Calculated properties

the reaction CH3C(CH2)C(CH3)CH2O* → dmbd* + O* on Ru(10-15) (dmbd: 2,3-dimethylbutadiene) was studied in rev-vdW-DF2 (remark: this method missed its lab check), where its activation barrier from the adsorbed reactant equals 0.74 eV.

Within rev-vdW-DF2//r²SCAN+rVV10, HfI4 adsorbed on a full inhibitor layer of acetylacetone (enol) (bound by Hacac → C5H7O2* + ½ H2; 2.7 per nm²), less one molecule per cell, on bare W(110) slab (1.48 nm² supercell) (remark: not checked against measurements) is found to have a molecular adsorption energy (negative if bound) of -3.22 eV.

Within r2SCAN, an O atom (neighbours Ga at 1.85 Å (which has 4 O), Zn at 1.87 Å (3 O), In at 2.27 Å (6 O), In at 2.39 Å (6 O); 3.02 Å from the defect) at an O vacancy (charge 0; the missing O was bonded to 2 Ga and 1 Zn; nearest metals Ga at 1.6 Å, Ga at 1.6 Å, Zn at 2.0 Å, Zn at 3.8 Å and In at 3.8 Å) in InGaZnO4 (amorphous) (remark: such values missed their lab check; a learned potential made the glass) is found to have a quadrupole coupling C_Q of ¹⁷O of 3.19 MHz and a field-gradient asymmetry η of 0.33.

Within r²SCAN+rVV10, the reaction O(surface) + 2 HF(g) → 2 F(surface) + H2O(g) on initially pristine α-quartz SiO2(0001) siloxane surface in which 4.9 oxygen atoms per nm² have each been exchanged for 2 F (1.44 nm² surface cell) (remark: not checked against measurements; a rebuilt layer, which a real surface needn't reach) is found to have a mean reaction energy (from zero up to this coverage) of -1.67 eV and a mean reaction energy (from 3.5 per nm² up to this coverage) of -1.74 eV.

An interstitial Mo atom in monoclinic HfO2 [P2_1/c] (global-minimum configuration found for each charge state) was studied in HSE06 (remark: the supercell may bias an open shell's anisotropy; not checked against measurements), where its lowest principal value of the elastic dipole (positive if it expands the crystal) (charge +2, Fermi level at the valence band top) equals -3.3 eV, its middle principal value of the elastic dipole (positive if it expands the crystal) (charge +2, Fermi level at the valence band top) equals 15.6 eV and its highest principal value of the elastic dipole (positive if it expands the crystal) (charge +2, Fermi level at the valence band top) equals 22.6 eV.

Within optB88-vdW//r²SCAN+rVV10, the reaction MoF5* + H2 → MoHF4* + HF on N-MoF5* on AlN(0001) (surface Al terminated by 75% NH2 and 25% NH3), formed by reaction of MoF6 with N-H* and elimination of HF (1.00 nm² supercell) (remark: not checked against measurements; the adsorbed by-product has given its proton to another atom; the polar slab has an unscreened field; the precursor's own reaction is doubtful; the reference surface relaxed to a lower form) is found to have a reaction energy (from the separated reactants to the adsorbed products) of 0.87 eV and a desorption energy of the gaseous product of 0.24 eV.

Within CCSD(T)//ωB97X-D3(BJ), dissociative electron capture by gaseous CFCl3 to give CFCl2⁻ and atomic chlorine (remark: not checked against measurements) is found to have a thermochemical threshold energy at 0 K of 1.10 eV.

A substitutional Zn impurity at the Si site in β-Si3N4 (charge 0, spin 1, about Cs symmetry, nucleus: Zn with 4 N at 1.89 to 1.99 Å, part of the defect, 1.95 Å from the atom with the most spin) was studied in r²SCAN on HSE06 geometries (remark: the isotropic part lacks core polarization), where its isotropic ⁶⁷Zn hyperfine coupling a equals -17.5 MHz and its axial ⁶⁷Zn hyperfine coupling b (A∥ = a + 2b) equals -0.86 MHz.

t-phase ZrO2 (space group P42/nmc) with 6.25 cation% La and 6.25 cation% Nb (fully relaxed, single Zr28La2Nb2O64 SQS) was studied in r2SCAN (remark: not checked against measurements), where its mean optical permittivity equals 5.09.

gaseous SnCl(NEt2) (name: chloro(diethylamido)tin) was studied in ωB97M-V//ωB97X-D3(BJ) (remark: not checked against measurements), where its adiabatic ionization energy equals 7.61 eV.

Within ωB97M(2)//PBE0-D3(BJ), the gas-phase reaction Zn(SMe)2 → Zn(SMe) + SMe (remark: not checked against measurements) is found to have a bond dissociation enthalpy at 298 K of 322.2 kJ/mol.

breakdown of MoO2(CH3)I already adsorbed on molybdenum (110) into MoO2I* and CH3* was studied in rev-vdW-DF2 (remark: this method puts whole depositions too far uphill; a bond is so stretched that an adsorbate may be little more than its pieces), where its reaction energy (each species adsorbed separately) equals -0.59 eV.

Within ωB97M-V/SMD//B3LYP-D4 with no outer waters, the [Mg(C5H7O2)(H2O)4]⁺ cation in water (octahedral, singlet, ligand bound by 2 carbonyl O; ligand, in any protonation state: acetylacetonate) is found to have a HOMO energy of -8.673 eV, a LUMO energy (may be a diffuse state) of 0.490 eV, a continuum solvation energy of -277.5 kJ/mol and a dipole moment (about the center of mass) of 7.83 D.

Within ωB97X-D3(BJ), gaseous PI3 (name: phosphorus triiodide) is found to have a P-I distance (center to ligand) of 2.414 Å and a I-P-I angle of 101 degrees.

An O atom (bonded to 2 In and 2 Zn; 3.07 Å from the defect) at interstitial H (charge +1; as a hydroxyl; nearest metals Zn at 2.3 Å, Zn at 2.3 Å, Zn at 2.7 Å, Zn at 2.7 Å and Ga at 2.8 Å) in amorphous oxide with a metal composition of In:Ga:Zn = 2:1:3 was studied in LAK on r²SCAN geometries (remark: such values missed their lab check; a learned potential made the glass), where its quadrupole coupling C_Q of ¹⁷O equals 3.04 MHz.

Within r²SCAN on r²SCAN+rVV10 geometries, intact adsorbed SiMe3(OEt) on clean TiN(100) slab (surface concentration Γ = 0.86 nm⁻²) is found to have a work function with the adsorbate of 2.03 eV.